First-principles data

Formula & Space group & Theory & Unit-cell parameter a [angstrom] & b-axis length [angstrom] & Cell parameter along the c axis [angstrom] \\
\hline
orthorhombic YAlO$_{3}$ & Imma & DFT-r2SCAN & 5.203 & 7.417 & 5.243 \\